Simulation summary

| formula | case | functional | remark | ground-state Bader charge of W [e] | q<sub>Bader</sub>(W) with the core hole (hole charge included) [e] |
|---|---|---|---|---|---|
| clean W(110) | surface W atom (bonded to 10 W, and to Si of the adsorbate; level with the adsorbate-free surface's top heavy atom) beside the adsorbed product of the step SiCl4 → SiCl3* + Cl*, coverage 0.88 per nm² | r2SCAN on r2SCAN+rVV10 geometries | the product may have lower forms | -0.01 | -0.67 |